Computed values

Crystal	Space group	System	Method	Remark	Result
ZrNi2Si2	I4/mmm	-	r²SCAN with spin–orbit coupling + Boltzmann transport	the same calculation in r2SCAN missed its lab check	ρ_ph along the a axis at 295 K 15.9 μΩ cm; ρ_ph along the c axis at 295 K 8.65 μΩ cm; average electrical resistivity over crystal directions at 295 K, phonon scattering only 12.4 μΩ cm
the reaction CH3C(O)CC(CH2)O* → CH3C(O)CC(CH)O* + H* on Ir(211)	-	-	non-spin-polarized r²SCAN+rVV10//rev-vdW-DF2	the same calculation in rev-vdW-DF2 missed its lab check; these minima needn't be the lowest	activation barrier of the forward step, referenced to the local minimum just before the saddle point 0.037 eV; reverse activation energy relative to the adjacent product-side local minimum 0.632 eV
single Cr atom on freestanding graphene with a four-atom vacancy (one C atom and its three neighbours missing)	-	where it lands	r²SCAN+rVV10	the spin state depends on the k-mesh	m_Hirshfeld(Cr) 3.44 Bohr magnetons; total spin magnetic moment 2 Bohr magnetons
Y-for-Al substitution at the (10-10) 180° domain wall of wurtzite-structure AlN	-	the zigzag inversion boundary IDB*, charge 0, one defect per 185 Å² of wall, wall moving held flat	LDA on r²SCAN+rVV10 geometries	not checked against measurements	activation energy for the domain wall to step through the defect (easier direction) 5.685 eV; E_b (wall step through the defect, harder direction) 5.870 eV; overall energy barrier for the domain wall to pass the defect, easier direction 5.895 eV; E_a for domain-wall motion past the defect (overall, hard direction) 5.895 eV; ΔE‡ for motion of the undefected domain wall, same area of wall 5.791 eV
first transition state in the aqueous cleavage of the Si-C bond of Si(OH)2F-CH2SiH3 (a cluster model of SiC or SiCO) by water	-	3 further explicit waters, in pure water, associative path; at this point: Si-O forms and 3 H transfers	B3LYP-D4/C-PCM	-	r(Si–C_leaving) 1.882 angstrom; imag. freq. (abs. value) 548 cm⁻¹; Si···O distance for the bond being formed 1.784 angstrom; angle between the incoming and leaving groups at the reaction center 92 deg
model of the nitrided Ge(001)–GeO2 interface	-	O atom (bonded to 2 Ge at 1.76 to 1.79 Å with an angle of 126°; 0.3 Å into the Ge from the interface) in a stack	HSE06	one small model of the interface	ground-state IAO charge of O -0.85 e
Ru2Si	Pnma	free-standing 0.99 nm thick (001) film, 16 atomic layers, both faces Si-terminated and cut 0.24 Å above the next Ru layer, 300 K, current along [100]	PBEsol on rescaled r²SCAN geometries	not checked against measurements	Sharvin conductance per unit width with E_F shifted by -0.2 eV 5.05 G₀/nm; Sharvin conductance per unit width with E_F shifted by -0.1 eV 5.39 G₀/nm; Sharvin conductance per unit width with E_F shifted by +0.1 eV 5.45 G₀/nm; Sharvin conductance per unit width with E_F shifted by +0.2 eV 5.50 G₀/nm
Si-Si bond-breaking attack of OH⁻(aq) on the Si(SiH3)2(OH)-SiH3 cluster model of silicon	-	3 further explicit waters, etchant at 1 mol/L, associative path	PBE0-D3(BJ)/SMD//B3LYP-D4	this method missed its lab check	effective activation Gibbs energy at 25 °C (maximum rise above the lowest preceding minimum, reactants included) 56.6 kJ mol⁻¹; log10 of the per-bond transition state theory rate in s⁻¹ at 25 °C in 1 M etchant 2.9
Si	-	Sb_Si–V_Si complex, net spin 0 μB at charge +1 and 1 μB at charge 0	HISS	the spin is unsure; such values missed their lab check	E_em^vert (e⁻ capture, initial q = +1) 0.94 eV; vertical photoionization energy for electron emission from charge state 0 1.26 eV; vertical emission energy for recombination of a valence band hole with the defect in charge state 0 0.16 eV; vertical valence-band-to-defect transition energy, initial charge +1 0.47 eV
MgO	-	C_O, charge +4, C relaxed off the site, like an interstitial beside a vacancy, no free-carrier scattering, 1e20 defects/cm³	r²SCAN + T-matrix and Boltzmann transport	this method missed its lab check on dopants that give free carriers	avg. phonon-defect scattering rate (ΔM only, f = 2 THz) 0.0022 ns⁻¹; avg. phonon-defect scattering rate (ΔM only, f = 3 THz) 0.010 ns⁻¹; avg. phonon-defect scattering rate (ΔM only, f = 4 THz) 0.030 ns⁻¹; avg. phonon-defect scattering rate (ΔM only, f = 6 THz) 0.12 ns⁻¹; avg. phonon-defect scattering rate (ΔM only, f = 8 THz) 0.18 ns⁻¹; avg. phonon-defect scattering rate (ΔM only, f = 12 THz) 8.1 ns⁻¹
Al(CH3CH(CH2)CH3)F2* on Al-terminated Al3Ta(110)	-	-	detailed balance with unit sticking on RPBE//rev-vdW-DF2	the same calculation in rev-vdW-DF2 missed its lab check on binding energies	log₁₀ of the desorption rate coefficient in s⁻¹ at 200 °C 5.0; log₁₀ of the desorption rate coefficient in s⁻¹ at 300 °C 7.3; log₁₀ of the desorption rate coefficient in s⁻¹ at 400 °C 8.9
Si52N56H16 model of Si-rich a-SiN:H with 13% hydrogen content	-	reaction Si-N + HF → Si-F + H-N of one molecule with one Si-N bond, at one 1.71 Å bond picked as typical, with the attacked Si bonded to 1 H and 3 N, and the leaving N to 3 Si at angles of 115° and 118° to the bond, with the molecule beside it, before it reacts	r²SCAN+rVV10	the glass is a bond-switching model	Bader atomic charge Q of the attacked silicon centre 2.99 e; Bader charge on the leaving N atom -2.33 e; Bader charge of the molecule-derived F -0.81 e; QTAIM charge of the transferred H atom 0.69 e
InGaZnO4	P2/m	W_In–V_In complex, Ga and Zn ordered in rows, charge +1, spin 1/2, on the In site with 6 O at a mean 2.19 Å and the In site with 6 O at a mean 2.19 Å, about C1 symmetry, nucleus: Zn with 5 O at 1.97 to 2.20 Å, 2.02 Å from the atom with the most spin	r²SCAN on HSE06 geometries	-	zinc-67 nuclear quadrupole coupling constant (NQCC) -9.86 MHz; local spin population from Voronoi analysis 0.024 electrons
4H-SiC	-	F_C–V_Si complex, 4H polytype, charge -2, spin 1/2, on the hexagonal site of Si and the quasi-cubic site of C, about C1 symmetry, nucleus: Si with 4 C at 1.83 to 1.92 Å, 1.83 Å from the atom with the most spin	DD-PBE0 on HSE06 geometries	the isotropic part lacks core polarization	Fermi-contact hyperfine coupling a for silicon-29 27.8 MHz; anisotropic ²⁹Si hyperfine constant b (A∥ = a + 2b) 0.80 MHz
RhSi	Pnma	(201) surface, outer planes as cut: Rh/Si/Si/Rh at depths of 0.0/0.3/0.7/1.1 Å, axes: 5.6 × 3.1 × 6.4 Å	r²SCAN+rVV10//rev-vdW-DF2	not checked against measurements	work function 4.69 eV
monoclinic ZrO2	P2_1/c	C_O–Cl_O complex, charge -1, on the O site with 4 Zr at 2.15 to 2.27 Å and the O site with 3 Zr at 2.05 to 2.16 Å	r²SCAN	such values missed their lab check	O 1s initial-state CLS (binding-energy scale, perfect-crystal reference) of one atom at a distance of 2.7 Å from the defect centre -0.32 eV; O 1s initial-state CLS (binding-energy scale, perfect-crystal reference) of one atom at a distance of 2.8 Å from the defect centre -0.19 eV; O 1s initial-state CLS (binding-energy scale, perfect-crystal reference) of one atom at a distance of 3.0 Å from the defect centre -0.22 eV; initial-state O 1s ΔBE referenced to the defect-free host (1 atom, distance to defect center 3.1 Å, algebraic minimum over 2 nonequivalent sites at that distance) -0.38 eV; initial-state chemical shift of the oxygen 1s binding energy, referenced to the perfect lattice, for the atom with the higher value of 2 distinct kinds lying 3.1 Å from the centre of the defect -0.18 eV; O 1s initial-state CLS (binding-energy scale, perfect-crystal reference) of one atom at a distance of 3.2 Å from the defect centre -0.15 eV
gaseous PtCl(CO)2	-	name: dicarbonylchloroplatinum	ωB97X-D3(BJ)	-	zero-point energy 0.450 eV; lowest harmonic frequency 53 cm⁻¹; largest harmonic wavenumber 2214 cm⁻¹
amorphous SiO2 surface with an OH density of 4.1 nm⁻²	-	reaction O-H* + MoO2Br2 → O-MoO2Br* + HBr at a full inhibitor layer of (dimethylamino)trimethylsilane (bound by SiMe3(NMe2) + H* → SiC3H9* + C2H7N; 2.8 per nm²), less one molecule per cell,, 1.45 nm² cell, gas at 10 Pa	transition-state theory on r²SCAN+rVV10	not checked against measurements; one patch of a glass that a learned potential made; the slab has a lower form; with estimated vibrations	base-10 logarithm of the per-site net rate in s⁻¹ at 250 °C, assuming no competing reactions -2.6; base-10 logarithm of the per-site net rate in s⁻¹ at 400 °C, assuming no competing reactions -2.2; base-10 logarithm of the per-site net rate in s⁻¹ at 550 °C, assuming no competing reactions -1.8
polar orthorhombic (Pca21) ZrO2 with Y on 6.25% of the cation sites, Ge on 3.12% of the cation sites and compensating vacancies on 1.56% of the O sites	-	stress-free, one quasi-random Zr29Y2GeO63 cell, single domain, axis 1 the long one and 3 along the polarization as counted from fluorite	r²SCAN+rVV10	functionals disagree widely	clamped-ion piezoelectric coefficient e33 0.59 C m⁻²; e33, ionic part -1.76 C m⁻²
bond scission of adsorbed Si2H6 that gives SiH3SiH2* and H* on copper (111)	-	-	harmonic transition-state theory on optB88-vdW//rev-vdW-DF2	the same calculation in rev-vdW-DF2 missed its lab check on barriers; an adsorbate has partly split; it probably has a faster way to split	200 °C forward rate constant, log10(k/s⁻¹) 12.1; 300 °C forward rate constant, log10(k/s⁻¹) 12.4; 400 °C forward rate constant, log10(k/s⁻¹) 12.6
gaseous ZrCl3⁺	-	singlet, cation of: zirconium trichloride	ωB97X-D3(BJ)	-	zero-point energy 0.109 eV
an extra Mo atom in amorphous Zr2Al2O7	-	charge +4, Fermi level at mid-gap, mean over cells' lowest sites	r²SCAN+rVV10 on r²SCAN geometries	not checked against measurements; a learned potential made the glass	solution energy relative to bulk Mo 0.98 eV; E_sol vs. isolated Mo atom -5.01 eV
GaN	P6_3mc	wurtzite structure, under a constant hydrostatic pressure of 8 GPa, in tension along [2-1-10], other stresses relaxed, stress and strain counted from the hydrostatic state	r²SCAN	-	minimum Ga–N distance at maximum stress among atoms that are neighbors in the unstrained crystal 1.93 angstrom; max. Ga-N interatomic distance at max. stress (zero-strain neighbor list) 2.07 angstrom
Ge	-	S_Ge, neutral	HSE06 (partly with r²SCAN force constants) + T-matrix and Boltzmann transport	the same calculation in r2SCAN missed its lab check; rough, as its electronic state depends on the k-points; the force constants are rough	defect density required to reduce the lattice thermal conductivity by 10% at 300 K 6.8e+18 per cm³; defect density required to reduce the lattice thermal conductivity by 50% at 300 K 1.1e+20 per cm³
Co	Fm-3m	free-standing (110) slab, 0.73 nm thick,, 6 atomic layers, 300 K, current along [001]	RPBE on rescaled PBEsol geometries	not checked against measurements	ballistic conductance per unit width 12.3 G₀/nm; ballistic electrical conductance divided by cross-section area 1.27 ×10¹⁵ S/m²; Sharvin conductance per unit area relative to the bulk value 0.771; conductivity ratio σ/σ_bulk assuming equal, constant relaxation times 0.735; G↑/(G↑ + G↓) in the ballistic limit (↑ = majority spin) 35 %
gaseous ZnEt(NEtMe)⁻	-	doublet, anion of: ethyl(ethylmethylamido)zinc	ωB97X-D3(BJ)	the ion is at best metastable	Hirshfeld charge q(Zn) 0.03 e; Hirshfeld charge of the ethyl ligand -0.45 e; NMeEt ligand charge (Hirshfeld) -0.57 e; Hirshfeld spin population on the Zn atom 0.68; net Hirshfeld spin population (α − β) on CH2CH3 0.17; Hirshfeld fragment spin of the N-ethyl-N-methylamido moiety 0.15
OH-terminated amorphous Al2O3 (7.2 OH nm⁻²)	-	surface O atom (bonded to H and 2 Al; donating an H bond to Cl; 2.4 Å below the adsorbate-free surface's top heavy atom) beside reacted SiMeCl3 (split into CH3Cl2Si (on O) and Cl (with no bond to the surface)), coverage 0.90 per nm²	r²SCAN ΔSCF on r²SCAN+rVV10 geometries	its lab check passed, but had no case like this; one small patch, and a learned potential made the glass; the surface is metastable, as it has a lower form; other products may be lower	O 1s binding energy (referenced to the vacuum level of the adsorbate-free surface, calibrated to one measured line) 538.11 eV; O 1s core-level shift with respect to the substrate line 2.07 eV; O 1s CLS in the initial-state approximation, relative to the substrate peak 1.49 eV; relaxation contribution to the O 1s chemical shift with respect to the substrate peak 0.58 eV
HCOO adsorbed on Mo(110) with an F precoverage of 10.7 nm⁻²	-	1.12 nm² cell	rev-vdW-DF2	this method missed its lab check on clean surfaces; the layer rearranges into a higher form than its reference, and a lower one may exist; the layer has a lower arrangement that the search missed	formation energy referenced to gas-phase H2O, CH4 and H2 0.10 eV; weakening of adsorption relative to the clean surface (positive if weaker) 0.26 eV
amorphous oxide with a metal composition of In:Ga:Zn = 1:1:2	-	O atom (bonded to 1 Ga and 3 Zn at 1.89 to 2.07 Å), defect-free, quenched sample 1	r²SCAN with semicore states	such values missed their lab check; a learned potential made the glass	nuclear quadrupole coupling constant C_Q of ¹⁷O -3.09 MHz
2H-MoSe2 (P63/mmc) with Re on 2% of the Mo sites (3.2×10²⁰ cm⁻³)	-	bulk layered crystal, periodic array of neutral dopants, at the undoped r2SCAN+rVV10 lattice, no spin-orbit coupling	TASK on r²SCAN+rVV10 geometries	not checked against measurements; its carriers are neither clearly free nor bound; the conduction band edge is ill-defined	doping-induced shift of the lowest majority-spin CBM sublevel -0.081 eV; spectral weight of the lowest level arising from conduction-band-edge splitting in the majority-spin channel 20 %; energy shift upon doping of the second-lowest majority-spin level of the split conduction band minimum -0.021 eV; spectral weight of the second-lowest level into which the conduction band edge splits (majority spin) 76 %
the aqueous conversion of [ReO3(HO2)(H2O2)(H2O)] (distorted octahedral, singlet, ligand bound by 1 O and 1 OH, protonated at O ×2 and coordinated O) to [ReO2(HO2)(O2)] (trigonal bipyramidal, singlet, ligand bound by 3 O, protonated at O)	-	balanced by liquid water; ligand, in any protonation state: peroxide	LC-ωPBE-D3(BJ)/SMD//B3LYP-D4 with no outer waters	not checked against measurements	Gibbs energy change under standard-state conditions at 25 °C -22.9 kJ mol⁻¹
substrate-free HfO2 film with a thickness of 8 cation layers, cut parallel to the (001) plane of the polar Pca21 crystal	-	polar axis c, with 1 × (OH⁻ added on the positive face and H⁺ added on the negative face) per 26 Å² cell	r²SCAN+rVV10	the same calculation in HSE06 missed its lab check; sensitive to the arrangement of H; the k-mesh can miss a band edge	ionization energy from the bulk VBM at the positive polar surface 6.99 eV; E_vac − E_VBM(bulk) at the negative polar surface 6.69 eV